PET-OMAD-S+D3(BJ) (machine-learned potential) predicts that Rh2P2SeS (P2_1) has an energy of formation of -0.82 eV per atom.
r²SCAN+D3(BJ) gives Ag2N2C2SO (Pm) an energy of formation of -0.02 eV per atom.
MACE-MPA-0 (machine-learned potential) gives CoCu3 (C2/m) an energy of formation of 0.12 eV per atom.
PET-OMat-S (machine-learned potential) gives Ag8Ge (I4/mmm) an energy of formation of 0.03 eV per atom.
PET-OMat-S (machine-learned potential) gives K2Na2ZnCd3Bi2Sb2 (Cm) an energy of formation of -0.29 eV per atom.
HSE06 predicts that Y2Sb (P4/nmm) (remark: doubtful: it includes the strain energy of another functional's geometry) has an energy of formation of -0.99 eV per atom.
LDA predicts that CaIr2Al9 (P6/mmm) (remark: doubtful: it includes the strain energy of another functional's geometry) has an energy of formation of -0.50 eV per atom.
MACE-MPA-0 (machine-learned potential) predicts that CoCu2Al2 (I4mm) has an energy of formation of -0.24 eV per atom.